DFT results

Within LAK on r2SCAN geometries, an In atom (bonded to 5 O at 2.09 to 2.23 Å) in amorphous In-Ga-Zn-O (In:Ga:Zn = 3:2:1) (pristine structure from quench run 1) (remark: such values missed their lab check, which had only other elements; a learned potential made the glass) is found to have a C_Q (e²qQ/h) of ¹¹⁵In of 281 MHz.
Within r2SCAN ΔSCF on r2SCAN+rVV10 geometries, a surface Ru atom (bonded to 9 Ru, and to 2 C of the adsorbate; 0.2 Å above the adsorbate-free surface's top heavy atom) beside the adsorbed product of the step Ru(dmbd)(CO)3 → Ru(dmbd)(CO)2* + CO* (dmbd = 2,3-dimethylbutadiene) on clean Ru(0001) (areal coverage of 0.99 per square nanometer) (remark: its lab check passed, but had no case like this; the product may have lower forms) is found to have a Ru 3d5/2 BE (vs. EF, one-point calibration to experiment) of 279.74 eV, a ΔBE(Ru 3d5/2) vs. the substrate peak of -0.26 eV, an initial-state contribution to the Ru 3d5/2 core-level shift relative to the substrate peak of -0.32 eV and a final-state term of ΔEB(Ru 3d5/2) relative to the substrate peak of 0.06 eV.
Within rev-vdW-DF2, the reaction Ni(CH3CH(CH3)NCHCHNC(CH3)CH3)(iPr-dad)* → Ni(iPr-dad)* + CH3CH(CH3)NCHCHNC(CH3)CH3* on Al/Ni-terminated NiAl(110) (iPr-dad: 1,4-diisopropyl-1,4-diazabutadiene) (remark: the barrier may be far too high, as the path may not begin at the reactant's lowest pose) is found to have a breaking Ni-N bond distance at the TS of 2.63 Å, a magnitude of the imaginary vibrational wavenumber at the saddle point, slab kept rigid of 87 cm⁻¹, a q_Bader(ads) at the TS of -2.36 e and a ΔE_ZPE‡ for the forward reaction of -0.02 eV.
Within r2SCAN with semicore states, a Zn atom (bonded to 4 O at 1.92 to 2.00 Å) in low-density amorphous InGaZnO4 (4.75 g/cm³) (pristine structure from quench run 4) (remark: such values missed their lab check; a learned potential made the glass) is found to have a C_Q(⁶⁷Zn) of -18.9 MHz.
The band of the O-H stretch of weakly hydrogen-bonded OH bonded to Si (one mode per cell) at the reacting site after the step O-H* + SiHCl3 → O-SiHCl2* + HCl on amorphous SiO2 with 4.1 OH/nm² (supercell cross-section 1.5 nm²) was studied in r2SCAN+rVV10 (remark: not checked against measurements; one small patch, and a learned potential made the glass; the product may have lower forms), where its IR intensity per cell with the field normal to the surface equals 16 km/mol.
Within rev-vdW-DF2//r2SCAN+rVV10, the reaction [C4H9S]* + HfCl4 → Cl* + [C4H9S]HfCl3 at a full inhibitor layer of butanethiol (bound by BuSH → C4H9S* + ½ H2; 6.1 per nm²) on clean Co(0001) (simulation cell cross-section 1.47 nm²) (remark: not checked against measurements; a higher saddle may lie on the way; an inhibitor lifts off the surface, over an unknown barrier; an unconfirmed saddle) is found to have a transition-state energy relative to the separated reactants of 1.78 eV and a ΔE‡ (from the adsorbed state) of 2.03 eV.
Within HSE06-D3(BJ)//r2SCAN+rVV10, the reaction Hf(NMe2)4 → HfC8H24N4(H2)* (in which the surface's O-H bond parts, with what it took from the surface in brackets; Hf(NMe2)4 = tetrakis(dimethylamido)hafnium) at a full inhibitor layer of (dimethylamino)trimethylsilane (bound by SiMe3(NMe2) + H* → SiC3H9* + C2H7N; 2.7 per nm²), less one molecule per cell, on amorphous WO3 surface bearing 4.1 OH groups per square nanometer, a model of the native oxide on W metal (simulation cell cross-section 1.46 nm²) (remark: not checked against measurements; one patch of a glass that a learned potential made) is found to have a reaction energy with the products still adsorbed, referenced to the separated reactants of -0.65 eV.
Within LAK on r2SCAN geometries, an In atom (bonded to 5 O at 2.08 to 2.25 Å) in amorphous In-Ga-Zn-O (In:Ga:Zn = 3:1:1) (pristine structure from quench run 4) (remark: such values missed their lab check, which had only other elements; a learned potential made the glass) is found to have a C_Q (e²qQ/h) of ¹¹⁵In of 295 MHz.
The reaction Si2H6(g) → Si2H5* + H* (dissociative adsorption) at the two atoms of one dimer (bare Si and bare Si) on clean Si(001)-2×1, with one P atom just under the site (2.36 nm² cell) was studied in rev-vdW-DF2//r2SCAN+rVV10 (remark: not checked against measurements), where its E_ads before reaction (negative = bound) equals -0.54 eV and its ΔE_rxn from the separated reactants to the product equals -2.21 eV.
Within DFT-HSE06, near-interfacial V_O defect with one N atom added, a-SiO2 on a-InGaZnO4 (1.2 Å from interface 2 on the amorphous InGaZnO4 side) (remark: one site in one model; this method missed its lab check) is found to have an isotropic 14N hyperfine parameter at the most spin-polarized atom in charge state +3 of 20.0 MHz.
Within HSE06+D3(BJ)//r2SCAN+rVV10, an adsorbed cobalt cluster of 4 atoms on clean monoclinic HfO2(-111) (most stable structure located, not reacted with the substrate) (remark: the same calculation in r2SCAN+rVV10 missed its lab check; the program warned about an electronic state) is found to have a per-atom atomization energy of the supported cluster, to free atoms and the bare surface of 2.32 eV and a binding energy relative to separate adsorbed clusters of 2 and 2 atoms (positive if bound) of 0.78 eV.
Within r2SCAN with HSE06 band edges, Y_Al in monoclinic Al7BN8 (space group Cm) (ordered alloy, Wyckoff position 4b, coordinated by 4 N at an average distance of 1.90 Å) (remark: the carriers may be the host's own; a charge may not be stable; less sure for a partly filled d or f shell; the host's gap may be too narrow) is found to have a (0/-) acceptor level above the valence band of 4.57 eV, a (0/-) acceptor level below the conduction band of 0.51 eV, a (-/2-) double acceptor level above the valence band of 4.64 eV and a (-/2-) double acceptor level below the conduction band of 0.45 eV.
La on In's site in bixbyite In2O3 (space group Ia-3) (C2-symmetric In site, neutral, 1e20 defects/cm³) was studied in HSE06 (partly with r2SCAN force constants) + T-matrix and Boltzmann transport (remark: the same calculation in r2SCAN missed its lab check), where its decrease in the lattice contribution to the thermal conductivity at room temperature equals 10 % and its additional thermal resistivity at room temperature equals 8.8 m K/kW.
the formation of [Pt(C2H3N3)(OH)(H2O)2]⁺ from [Pt(H2O)4]²⁺ and C2H2N3⁻ with release of H2O in aqueous solution (ligand, in any protonation state: 1,2,4-triazole) was studied in PBE0-D3(BJ)/SMD//B3LYP-D4 with no outer waters (remark: the same calculation in ωB97M-V/SMD missed its lab check; the method's mean absolute error on like measurements is 8.8 log units), where its binding constant expressed as log10 K at 25 °C equals 29.8.
As migration by the vacancy mechanism in rock-salt ZrN (space group Fm-3m) (path: the lowest for long-range travel, on N's site, paired with a vacancy of N) was studied in DFT-r2SCAN (remark: a rival form or path lies close; not checked against measurements), where its minimum eigenvalue of ΔPij = Pij(saddle) − ⟨Pij(ground state)⟩, averaged over orientations, P being the elastic dipole tensor (positive for expansion) equals -13.3 eV, its second-largest eigenvalue of the migration dipole tensor P_sad − ⟨Pgs⟩, ground state averaged over its orientations, positive sign for dilation equals 1.4 eV and its max. principal value of the migration dipole tensor, transition state minus orientational average of the ground state (> 0 for expansion) equals 30.2 eV.
Within r2SCAN+rVV10, the reaction SiHCl3(g) → SiHCl2* + Cl* (dissociative adsorption; SiHCl2 goes to the Ge atom and Cl to the Si atom) at the two atoms of one dimer (bare Si and bare Ge) on (001)-(2×1) surface of Si0.75Ge0.25 strained to silicon (−1.0%), hydrogen-terminated away from the reaction site (periodic surface cell, 2.36 nm²) (remark: not checked against measurements; one random arrangement of the alloy) is found to have an E_ads before reaction (negative = bound) of -0.38 eV and a ΔE_rxn from the separated reactants to the product of -2.17 eV.
Within DFT-PBEsol, Ni-site Zn at the (110) twin boundary in NiSi (MnP structure type) (Γ = 1/0.68 atoms/nm²) (remark: not checked against measurements; the fracture surfaces are metastable) is found to have a free-surface minus interface segregation energy per solute atom (Rice-Wang, negative = embrittling), with the most stable site on either fracture surface of -1.39 eV.
Within ωB97M-V//ωB97X-D3(BJ), the gas-phase dissociation AgCl⁺ → Ag + Cl⁺ (remark: not checked against measurements) is found to have a reaction energy for dissociation at 0 K of 6.46 eV.
1L SnS2 on 1L GaSe with parallel alignment and AbbA-CaB stacking order (site order bottom to top, uppercase = anion, coherently strained layers) was studied in r2SCAN+rVV10 (remark: not checked against measurements), where its VBM energy at 0.24 of the way from Γ to K, with the vacuum level above the slab set to zero equals -6.082 eV, its VBM weight on layer 1 from the bottom equals 93 %, its VBM weight on layer 2 from the bottom equals 7 %, its conduction band minimum at M relative to the top vacuum level equals -5.275 eV, its layer 1 contribution to the CBM (layers counted from the bottom) equals 1 % and its layer 2 contribution to the CBM (layers counted from the bottom) equals 99 %.
The band of the Si-H stretch of SiH bonded to Ru and three Si (one mode per cell) at the reacting site after the step Si-H* + RuCp2 → Si-Ru(C5H5)* + CpH on H-saturated Si(100)-2×1 (two H per dimer, one on each Si) (supercell cross-section 1.2 nm²) was studied in DFT-PBEsol (remark: not checked against measurements; the product may have lower forms; rough, from few k-points), where its infrared intensity per cell, sum of the two in-plane polarizations equals 240 km/mol.
Within DFT-r2SCAN, cubic ruthenium aluminide (space group Pm-3m) ((110) biaxial tension, equal in-plane strains, zero out-of-plane normal stress) (remark: run without spin, though a magnetic state lies lower at the highest stress) is found to have an in-plane Cauchy stress (σ1 + σ2)/2 under 0.8% biaxial strain of 3.28 GPa, an in-plane Cauchy stress (σ1 + σ2)/2 under 2% biaxial strain of 7.72 GPa, an in-plane Cauchy stress (σ1 + σ2)/2 under 4% biaxial strain of 14.0 GPa and an in-plane Cauchy stress (σ1 + σ2)/2 under 6% biaxial strain of 18.8 GPa.
the fcc Ag Σ17 [1-10](223) symmetric tilt GB was studied in RPBE (remark: not checked against measurements; a lower structure may exist), where its W_sep equals 0.91 J/m².
the gas-phase dissociative ionization e⁻ + BMeI → BMe + I⁺ + 2 e⁻ was studied in CCSD(T)//ωB97X-D3(BJ) (remark: not checked against measurements), where its thermochemical reaction threshold ΔE(0 K) equals 12.56 eV.
The B_Si–V_Si center in 4H-silicon carbide (hh configuration (hexagonal Si site + hexagonal Si site), total magnetic moment 1 μB for q = 0 and 0 μB for q = -1) was studied in DFT-HSE06 (remark: the same atoms are lower as another defect; may be a broken-symmetry spin state; the spin is unsure; such values missed their lab check), where its luminescence band width at 0 K for capture of an electron by the defect with charge 0 equals 0.41 eV and its full width at half maximum of the emission band at 0 K for hole capture at charge -1 equals 0.35 eV.
clean m-ZrO2(001) was studied in HSE06 ΔSCF on r2SCAN+rVV10 geometries (remark: its lab check passed, but had no case like this; the surface is metastable, as it has a lower form), where its interior O 1s XPS peak position (ca. 5 Å deep) on a vacuum-referenced binding-energy scale calibrated with one measured line equals 535.68 eV.
the OsH3 + H⁻ channel of DEA to gaseous OsH4 was studied in ωB97M-V//ωB97X-D3(BJ) (remark: not checked against measurements), where its thermochemical reaction threshold ΔE(0 K) equals 2.17 eV.
D022 TaNi3 (space group I4/mmm) ((001) single crystal, transport along [100], fully diffuse surface scattering (p = 0)) was studied in r2SCAN + a Boltzmann size-effect model (remark: not checked against measurements; its bulk resistivity comes from a calculation that missed its lab check), where its electrical resistivity as a 5 nm thin film at 295 K equals 18.4 micro-ohm cm, its electrical resistivity as a 10 nm thin film at 295 K equals 14.0 micro-ohm cm and its electrical resistivity as a 20 nm thin film at 295 K equals 11.5 micro-ohm cm.
Within ωB97M-V//ωB97X-D3(BJ), gaseous Ti(NMe2)(OH) (name: (dimethylamido)(hydroxo)titanium) (remark: not checked against measurements) is found to have a VIE of 6.27 eV, an IE_ad of 6.12 eV, an EA_vert of 0.30 eV, an electron affinity E(optimized neutral) − E(optimized anion) of 0.43 eV and a vertical detachment energy of the anion of 0.45 eV.
Within PBE0-D3(BJ), the gas-phase reaction Al(CH3CH(CH2)CH3)2Cp → Al(CH3CH(CH2)CH3)Cp + CH3CH(CH2)CH3 (remark: not checked against measurements) is found to have a reaction enthalpy at 298 K of 293.2 kJ/mol and a reaction entropy at 298 K and 1 bar of 199 J/(mol K).
COH adsorbed on Si-terminated IrSi(011) (axes b < a < c) was studied in rev-vdW-DF2, where its net adsorbate charge (Bader partitioning of the electron density) equals -0.09 e, its work function change upon adsorption at one adsorbate per 1.57 nm² equals -0.38 eV and its harmonic ν_max of the adsorbate equals 3522 cm⁻¹.
The reaction Si-O + H2 → Si-H + H-O of one molecule with one Si-O bond in porous OSG (SiCOH) with CH3/Si = 2/3 (Si27C18O45H54 cell) (attacked Si centre linked to 3 O and 1 C, at one 1.64 Å bond selected for a low-lying TS and product, leaving O shared by 2 Si at an angle of 128°) was studied in r2SCAN on r2SCAN+rVV10 geometries (remark: the same calculation in r2SCAN+rVV10 missed its lab check on reaction energies; the glass is a bond-switching model), where its E(product) − E(empty glass) − E(free molecule) equals 0.94 eV.
Within transition-state theory on rev-vdW-DF2//r2SCAN+rVV10, the reaction O-H* + HfCp(NMe2)3 → O-Hf(NMe2)3* + CpH (HfCp(NMe2)3 = (cyclopentadienyl)tris(dimethylamido)hafnium) on β-Si3N4(0001) with 6.0 OH and 6.0 NH per nm² (1.50 nm² cell, gas at 10 Pa) (remark: this method missed its lab check on sticking probabilities; an approximate top, which may be no true saddle; the slab has a lower form; with estimated vibrations) is found to have a log10 of net reaction events per site per second at 150 °C, disregarding competing reactions of -9.8, a log10 of net reaction events per site per second at 250 °C, disregarding competing reactions of -8.7, a log10 of net reaction events per site per second at 350 °C, disregarding competing reactions of -8.0 and a log10 of net reaction events per site per second at 450 °C, disregarding competing reactions of -7.4.